First-principles data

| crystal | symmetry | method | remark | alloy formation enthalpy from the Immm parent compounds IrPt2 and CoPt2 [meV/atom] |
|---|---|---|---|---|
| Co3IrPt8 | C2/m | AM05 | doubtful: it includes the strain energy of another functional's geometry | -9.256 |